{"formula": "ZrCl + F⁺ + 2e⁻ channel in the electron ionization of gas-phase ZrFCl", "xc": "r²SCAN-D4//ωB97X-D3(BJ)", "remark": "not checked against measurements; a ground state's spin is unsure", "Eth (thermochemical, 0 K) [eV]": 24.28}